zinc-blende gallium monophosphide (F-43m, no. 216), neutral Ga on the P site, P-rich case, periodic cell with 32 atoms by PBEsol => formation energy E_f 3.49 eV
Li3TlTe3 (Pm-3m), neutral Tl vacancy, 28-atom cell, from the pure elements by PBEsol => formation energy E_f 1.51 eV
lautite (CuAsS) (Pnma), neutral As vacancy, 24-atom cell, from the pure elements by r²SCAN (remark: doubtful: it includes the strain energy of another functional's geometry) => formation energy E_f 1.46 eV
triclinic In6AlPAs6 (P1, no. 1), neutral native P interstitial, 28-atom cell, μi = μi(pure element) by MACE-MPA-0 (machine-learned potential) => formation energy E_f 1.69 eV